Simulation summary

formula, symmetry, system, theory, remark, engineering tensile strain at the peak stress [%]
disilicon dinitride oxide (Si2N2O), "Cmc21, orthorhombic", "sinoite structure, axes c < b < a, in tension along [100], other stresses relaxed", PBEsol, not checked against measurements; in r2SCAN an instability sets in before the peak; the crystal gives way abruptly, 31.2